Computed values

## an As dangling bond (backed by two Ga and one Al) with O in place of the As near the interface of Al2O3 on As-terminated GaAs(001), 1.0 Å into the GaAs from interface 2, the lower As-terminated (001) face of GaAs against Al2O3
HISS results
remark: one site in one model; not checked against measurements
passivation reaction energy (negative if exothermic) exchanging atoms with O2 molecules and grey As (Fermi level at mid-gap of GaAs): -1.66 eV